Cu2AgIn4 [R-3m] was studied in LDA, where its heat of formation equals 0.04 eV/atom. palladium iridium germanide (PdIr3Ge2) [#187] was studied in r2SCAN, where its heat of formation equals -0.03 eV/atom. Within PET-MAD-S 1.6 (machine-learned potential), Cs2RbScF6 [Fm-3m] is found to have a heat of formation of -3.60 eV/atom. Within PBEsol, Co3RuPtNi3 [Fmmm] is found to have a heat of formation of 0.06 eV/atom.